Computed values

At the HSE06 with spin–orbit coupling level, BaMg5Si3 (Cmcm) shows an undoped Seebeck coefficient α at 300 K (scattering rate ∝ DOS) of 17 μV/K, an undoped Seebeck coefficient α at 600 K (scattering rate ∝ DOS) of -9 μV/K and an undoped Seebeck coefficient α at 900 K (scattering rate ∝ DOS) of -18 μV/K.

According to r2SCAN with spin–orbit coupling, Hf2Ni2GaBi (I-42d) (remark: The undoped crystal's own electrons and holes change the coefficient by 10 μV/K or more up to 10¹⁹ per cm³ at 600 K and up to 10²⁰ at 900 K, and the second set's often at heavier doping and lower temperature too. Those values, of which some even have their sign reversed, hang on the gap, and on giving electrons and holes the same relaxation time. HSE06 gives these bands a gap of 0.42 eV) has an undoped Seebeck coefficient α at 300 K (scattering rate ∝ DOS) of -497 μV/K, an undoped Seebeck coefficient α at 600 K (scattering rate ∝ DOS) of -258 μV/K and an undoped Seebeck coefficient α at 900 K (scattering rate ∝ DOS) of -190 μV/K.